wurtzite aluminium nitride, (Ge_Al + Si_Al) complex, charge -1, spin 1/2, about Cs symmetry, nucleus: Al with 4 N at 1.87 to 1.90 Å, 5.12 Å from the atom with the most spin, mean of 2 alike by DD-PBE0 on HSE06 geometries (remark: this charge is never the stable one) → ²⁷Al CQ 2.13 MHz, integrated spin magnetization in the atom's Voronoi volume 0.006 electrons
alpha-aluminum(III) oxide, (C_O + Si_Al) complex, charge 0, spin 1/2, about C1 symmetry, nucleus: Al with 5 O at 1.87 to 2.05 Å and 1 C at 2.04 Å, 2.04 Å from the atom with the most spin by HSE06 → ²⁷Al CQ -6.13 MHz, asymmetry parameter η 0.29, integrated spin magnetization in the atom's Voronoi volume 0.037 electrons, atomic s spin population ρs (PAW sphere) 0.008 electrons, p-orbital spin population in the atom's PAW sphere 0.013 electrons, d-orbital spin population in the atom's PAW sphere 0.007 electrons